{"compound": "ScPd5Ag2", "system": "(100) film, about 8 Å thick ({110} on the underlying tetragonal axes)", "method": "HSE12", "theoretical band gap [eV]": 0.00}
{"compound": "Cs3Li2Br5", "space_group": "Imm2", "system": "neutral Cs vacancy (site 2 of 2), 30-atom cell, from the pure elements", "method": "vdW-DF2", "remark": "doubtful: it includes the strain energy of another functional's geometry", "formation energy [eV]": 4.60}
{"compound": "Mn2CoGe", "space_group": "P4/mmm", "system": "In_Ge, 1 in 8", "method": "r2SCAN", "density of states within about 0.4 eV of the Fermi level [states/eV per atom]": 0.609, "spin polarisation near the Fermi level [%]": -34.87, "net spin moment of the cell [μB]": 57.86, "largest spin moment on one atom [μB]": 3.007}
{"compound": "Y3Ge2", "space_group": "P4/mbm", "system": "(100) facet, 3.8 Å film", "method": "HSE06", "density of states within about 0.2 eV of the Fermi level [states/eV per atom]": 1.095}
{"compound": "ScIrCoGa", "space_group": "F-43m", "system": "(110) facet, 10.7 Å film", "method": "PBEsol", "magnetic moment [μB/atom]": 0.07}
{"compound": "TaW4Mo4", "space_group": "I4/mmm", "system": "(100) facet, 14.2 Å film", "method": "r2SCAN", "surface energy [J/m2]": 3.91}
{"compound": "SrBiCuS2Te", "space_group": "Cmcm", "method": "MN15", "theoretical band gap [eV]": 2.74}
{"compound": "Hf2Zr2C3", "space_group": "P-1", "system": "(001) surface, 5.6 Å film", "method": "r2SCAN", "surface energy [J/m2]": 2.16}
{"compound": "zirconium disulfide", "space_group": "Fd-3m", "system": "(001) facet, 5.1 Å film", "method": "HSE06", "mean distance to the nearest neighbour [Å]": 2.432, "distance between the film's outermost nuclei [Å]": 2.923, "shortest distance between two atoms [Å]": 2.426}
{"compound": "Hf5Fe4Ga", "space_group": "P4/mmm", "system": "(110) surface, 8.8 Å film", "method": "PBEsol", "magnetic moment [μB/atom]": 0.08}
{"compound": "ScAg8Zn2", "space_group": "C2/m", "system": "(110) facet, 4.0 Å film", "method": "PBEsol", "surface energy [J/m2]": 1.29}
{"compound": "TiMo2S6", "space_group": "Cm", "system": "Sb_Mo (site 2 of 2), 1 in 6", "method": "HSE06+D3(BJ)", "density of states within about 0.4 eV of the Fermi level [states/eV per atom]": 0.187}